Calculated properties

| Compound | Symmetry | Functional | Energy given off on taking up solid S [eV per S atom] | Mass that the first step takes up as S [%] |
|---|---|---|---|---|
| GeNiPd | P4/nmm | r2SCAN meta-GGA | 0.58 | 13.5 |